Calculated properties

Ta2MnCo5B2 (P4/mbm) | r²SCAN | E$_f$ -0.39 eV atom⁻¹